Calculated properties

| Formula | System | Theory | Remark | Result |
|---|---|---|---|---|
| H adatom on Ni/Si-terminated NiSi(111) at an initial Si adatom coverage of 7.8 nm⁻² | 1.16 nm² cell | optB88-vdW//rev-vdW-DF2 | the same calculation in rev-vdW-DF2 missed its lab check on clean surfaces; the surface itself rearranges | E_form (ref. H2(g)) -0.35 eV; ΔE_ads relative to the clean surface (positive = weaker adsorption) 0.27 eV |
| IrCl(CO)2(ads) on IrSi(011) (b < a < c setting) with outermost Si layer | - | optB88-vdW//rev-vdW-DF2 | the same calculation in rev-vdW-DF2 missed its lab check | formation energy E_f with respect to solid iridium and gaseous CH4, H2O, HCl and H2 1.41 eV |
| MoI(ads) on O-precovered Mo(110) with an O areal density of 6.2 × 10^14 cm⁻² | 1.12 nm² cell | rev-vdW-DF2 | this method missed its lab check on clean surfaces | formation energy relative to Mo(s), HI(g) and H2(g) -0.23 eV |
| SiH3 adsorbed on Si-terminated CoSi2(111) precovered with 1.8 PF3 per nm² | 1.12 nm² cell | rev-vdW-DF2 | this method missed its lab check on clean surfaces | formation energy (reference species: SiH4(g), H2(g)) -0.83 eV; ΔE_ads relative to the clean surface (positive = weaker adsorption) 0.05 eV |
| interstitial F in amorphous In-Ga-Zn oxide (In:Ga:Zn = 2:2:1) | at a site where it rests at charge -1 as a fluoride ion, with F bonded to In at 2.20 Å, In at 2.28 Å, Zn at 2.29 Å, Fermi level at the conduction band minimum, against ½F2 | r2SCAN | a learned potential made the glass; not checked against measurements; one site in one model | E_f (q = -1) -2.98 eV |
| Ta(CH3)(NH3)Cl2 adsorbed on the nitrogen-terminated (10-11) face of epsilon-phase TaN | - | r²SCAN+rVV10//rev-vdW-DF2 | the same calculation in rev-vdW-DF2 missed its lab check; some starts fell apart, so it may be short-lived | formation energy E_f with respect to solid tantalum and gaseous CH4, HCl, NH3 and H2 -5.12 eV |
| adsorbed PH2 on the Si-terminated (011) surface of MnP-type RhSi (axis convention b < a < c) | - | r²SCAN+rVV10//rev-vdW-DF2 | the same calculation in rev-vdW-DF2 missed its lab check | formation energy (reference species: PH3(g), H2(g)) -1.23 eV |
| CF3C(O)CC(CF3)O/Ir(111) | - | rev-vdW-DF2 | this method missed its lab check | E_f (vs. H2O(g), CH4(g), HF(g), H2(g)) 8.97 eV |
| H_i near the a-HfO2/a-In2O3 interface | 3.0 Å into the amorphous HfO2 from interface 2, bonded to 1 O at charge +1, bonded to 3 Hf at charge -1, Fermi level at the VBM of amorphous In2O3, against H2 molecules | HSE06 | one site in one model; not converged with the cell's size; not checked against measurements | E_f (q = -1) 4.10 eV |
| atomic O adsorbed on Co/Si-terminated CoSi(100) | - | rev-vdW-DF2 | this method missed its lab check | formation energy (reference species: H2O(g), H2(g)) -0.44 eV |
| PF2 adsorbed on Al/Ir-terminated IrAl(110) | - | r²SCAN+rVV10//rev-vdW-DF2 | the same calculation in rev-vdW-DF2 missed its lab check | formation energy (gas-phase references: HF, PH3, H2) -3.25 eV |
| Ni(CH3CH(CH3)NCHCHNC(CH3)CH3) on the Ni(111) surface | - | optB88-vdW//rev-vdW-DF2 | the same calculation in rev-vdW-DF2 missed its lab check | formation energy w.r.t. Ni(s) + CH4(g) + NH3(g) + H2(g) 6.73 eV |
| O interstitial in amorphous InGaZnO4 | at a site where it rests at charge 0 as a peroxide ion, with O bonded to In at 2.22 Å, and O bonded to Ga at 1.92 Å, Ga at 2.08 Å, In at 2.39 Å, Fermi level at the conduction band minimum, against ½O2 | HISS | a learned potential made the glass; not checked against measurements, and a related check on crystals missed; one site in one model | E_f (q = 0) 1.28 eV |
| Mo(HN(CH3)2)(NH) adsorbed on Mo/N-terminated β-Mo2N(001) | - | rev-vdW-DF2 | this method missed its lab check | formation energy w.r.t. Mo(s) + CH4(g) + NH3(g) + H2(g) 1.22 eV |
| one H atom captured in an O vacancy in a-InGaZnO_x (In:Ga:Zn = 2:1:1) | mean over sites, Fermi level at the conduction band minimum, against ½O2 and ½H2 | HISS | a learned potential made the glass; not checked against measurements | E_f (q = +1) 3.72 eV |
| RuO adsorbed on Ru(0001) precovered with 23.6 B per nm² | 1.02 nm² cell | optB88-vdW//rev-vdW-DF2 | the same calculation in rev-vdW-DF2 missed its lab check on clean surfaces; the surface itself rearranges; the layer has a lower arrangement that the search missed; the search may have missed a lower arrangement of the layer | formation energy relative to Ru(s), H2O(g) and H2(g) -0.95 eV; ΔE_ads relative to the clean surface (positive = weaker adsorption) -2.04 eV |